First-principles data

Compound, Space group, System, Functional, Result
LiCuCl2, R-3m, -, DFT (PBE), mean atomic volume 17.1 Å³ per atom
BN, "Fmm2, no. 42", "ε_[001] = -1%, uniaxial", GFN1-xTB (tight binding), elastic strain energy 2.253 meV per atom; stress along the uniaxial loading direction (positive for tension) -7.808 GPa
Fe3Co3Mn2, Pmmm, on the lattice of Fe3Co3Pt2, DFT (PBEsol), average nearest-neighbour interatomic distance 2.517 Å; ⟨d⟩ from the Mn site to its 12 NNs 2.577 Å
ordered Si1.5Ge1.5N4, "Pm, no. 6", -1.5% equibiaxial strain in (001), MACE-MPA-0 (machine-learned potential), "elastic strain energy 6.491 meV per atom; average in-plane normal stress (+ tensile, − compressive) -6.121 GPa"